Calculated properties

r²SCAN+rVV10 run on TiSi2O6 glass, one Xe atom, at one cell's lowest site, centred 3.06 Å from the nearest atom of the undisturbed glass, closest contact Xe to O 3.22 Å, at rest (remark: a learned potential made the glass) finished: Bader charge of Xe = 0.04 e, largest displacement of an atom of the glass = 0.17 Å, strain energy of the glass = 0.05 eV
r²SCAN+rVV10 run on amorphous SiCN:H with a hydrogen content of 21 at.% (simulation cell Si46N32C26H28), one Xe atom, at one cell's bottleneck, in a ring of 11 Si, 4 C and 7 N atoms, centred 1.66 Å from the nearest atom of the undisturbed glass, closest contact Xe to H 2.37 Å, at the transition state (remark: the glass is a bond-switching model; counted from a lower form of the glass) finished: Bader charge of Xe = 0.04 e, largest displacement of an atom of the glass = 1.73 Å, strain energy of the glass = 1.35 eV